First-principles data

At the PET-OMat-S+D3(BJ) (machine-learned potential) level, ordered Ge₀.₅Si₂.₅N₄ in Pm, #6 (-1.2% (010) biaxial strain) shows an atomic volume of 11 Å^3/atom.
At the DFT-r2SCAN level, Ni₂CoHfSi₄ in Pm, #6 shows an atomic volume of 13 Å^3/atom.